Calculated properties

crystal & case & functional & remark & result \\
\hline
a-SiO2 slab with 4.1 surface OH per nm² & reaction [C6H5O3P]H* + MoO2Cl2 → [C6H5O3P]MoO2Cl* + HCl at a full inhibitor layer of phenylphosphonic acid (bound by PhPO3H2 + OH* → PC6H6O3* + H2O; 3.4 per nm²), less one molecule per cell,, 1.45 nm² slab cell, gas phase at 10 Pa & transition-state theory on optB88-vdW//r2SCAN+rVV10 & not checked against measurements; one patch of a glass that a learned potential made; the slab has a lower form; with estimated vibrations & Arrhenius activation energy Ea with the adsorbed state as initial state, T = 400 °C 0.98 eV; log10 of the rate constant from the adsorbed state in s⁻¹ at 400 °C 5.9; log10 of the reaction probability at 400 °C -1.8 \\
clean (110) facet of Cu & reaction Hf(NMe2)4 → C8H23HfN4* + H* (by C-H scission; Hf(NMe2)4 = tetrakis(dimethylamido)hafnium) at a full inhibitor layer of aniline (bound by aniline → C6H6N* + ½ H2; 3.7 per nm²), 1.08 nm² slab cell, gas phase at 10 Pa & transition-state theory on rev-vdW-DF2//r2SCAN+rVV10 & not checked against measurements; with estimated vibrations & Arrhenius activation energy Ea with the adsorbed state as initial state, T = 250 °C 1.30 eV; log10 of the rate constant from the adsorbed state in s⁻¹ at 250 °C -2.6; base-10 logarithm of the reverse rate coefficient in s⁻¹ at 250 °C 8.3; log10 of the reaction probability at 250 °C -16.5 \\
amorphous HfO2 with 6.7 OH per nm² & reaction [C8H17S]* + Hf(NMe2)4 → NMe2* + [C8H17S]Hf(NMe2)3 (Hf(NMe2)4 = tetrakis(dimethylamido)hafnium) at a full inhibitor layer of 1-octanethiol (bound by OctSH + OH* → C8H17S* + H2O; 4.2 per nm²), less one molecule per cell,, 1.19 nm² cell, gas at 10 Pa & transition-state theory on rev-vdW-DF2//r2SCAN+rVV10 & not checked against measurements; from a constrained structure, not a true saddle; one patch of a glass that a learned potential made; the products lie above the transition state; with estimated vibrations & Arrhenius activation energy Ea with the adsorbed state as initial state, T = 250 °C 1.01 eV; log10 of the rate constant from the adsorbed state in s⁻¹ at 250 °C -2.2; base-10 logarithm of the reverse rate coefficient in s⁻¹ at 250 °C 12.9; log10 of the reaction probability at 250 °C -15.6 \\
a-Al2O3 slab with 7.2 surface OH per nm² & reaction O-H* + MoCl5 → O-MoCl4* + HCl at a full inhibitor layer of trimethoxy(phenyl)silane (bound by SiPh(OMe)3 + H* → SiC8H11O2* + CH4O; 1.8 per nm²), less one molecule per cell,, 1.11 nm² slab cell, gas phase at 10 Pa & transition-state theory on r2SCAN+rVV10 & not checked against measurements; one patch of a glass that a learned potential made; the slab has a lower form; with estimated vibrations & Arrhenius activation energy Ea with the adsorbed state as initial state, T = 400 °C 0.66 eV; lg(A/s⁻¹) for the forward reaction of the adsorbed reactant, T = 400 °C 13.2; log10 of the rate constant from the adsorbed state in s⁻¹ at 400 °C 8.3; base-10 logarithm of the reverse rate coefficient in s⁻¹ at 400 °C 8.7; log10 of the reaction probability at 400 °C 0.0 \\